With DFT-LDA, we obtain for a (001)-oriented slab of silver chloride (t ≈ 11 Å, outermost Ag atoms replaced with Cu) a VBM depth below vacuum of 5.6 eV. With PBE+D3(BJ), we obtain for the (110) surface of Ge2N2O (Imm2) (11.8 Å film) a VBM depth below vacuum of 6.8 eV. Calculations on a (11-20) slab of Ga2PAs (R3m, rhombohedral) (film 5.8 angstroms in thickness) with DFT-LDA yield a VBM depth below vacuum of 5.4 eV. With HSEsol, we obtain for a (11-20) slab of CdHgSSe (R3m, rhombohedral) (film 6.3 angstroms in thickness) a VBM depth below vacuum of 6.1 eV.